First-principles data

compound; space group; system; theory; result
tetragonal Tl5Te3; I4/mcm, no. 140; substitutional Se on the Te site (10-fold site), 1 in every 12 substituted; LAK; DOS within ~0.4 eV of E_F 0.379 states/eV per atom
Cu3AgSi2S2Se4; P1; -; PET-OMAD-S (machine-learned potential); ΔE_f -0.31 eV per atom
orthorhombic CsB3H8; Cmcm, no. 63; neutral interstitial H, simulation box of 72 atoms; DFT (PBEsol); "net spin magnetic moment per cell 1 Bohr magnetons; maximum local spin moment 0.132 Bohr magnetons"
cubic TaPdCu4; F-43m, no. 216; substitutional vanadium on the Ta site, 1 in every 4 substituted; r²SCAN+D3(BJ); "spin polarization ratio near the Fermi energy 7.14 %; net spin magnetic moment per cell 2.28 Bohr magnetons; maximum local spin moment 2.230 Bohr magnetons"
MgPtPdAg; Pmmm; neutral Mg-on-Pd antisite, 32-atom cell, from the pure elements; DFT (PBEsol); ΔE_f -0.63 eV
AlGaPSb; Pm; -; HSE06 hybrid DFT; theoretical energy band gap 0.72 eV
Hf2Ta3VC6; C2/m; -; DFT (PBEsol); mean atomic volume 11.0 A^3/atom
orthorhombic Hf2ZrN; Cmmm, no. 65; -; r²SCAN+SOC; ΔE_f -1.05 eV per atom
rhombohedral In4GaAlN6; R3, no. 146; neutral N vacancy (next to 1 Ga and 3 In), supercell size: 24 atoms, reference: pure elements; SevenNet-l3i5 (machine-learned potential); ΔE_f 1.79 eV
monoclinic CaMgHg2Zn3S7; Cm, no. 8; -; MACE-MPA-0 (machine-learned potential); mean atomic volume 23.9 A^3/atom
monoclinic Cu2HgGeS2Se2; C2, no. 5; -; r2SCAN meta-GGA; "cell length a 12.11 Å; unit-cell edge length b 5.643 Å; cell parameter along the c axis 5.657 Å"
rhombohedral GaS; R-3m, no. 166; substitutional Mo on the S site, 1 in every 14 substituted; rMS-RPBEl; "net spin magnetic moment per cell 2 Bohr magnetons; maximum local spin moment 1.818 Bohr magnetons"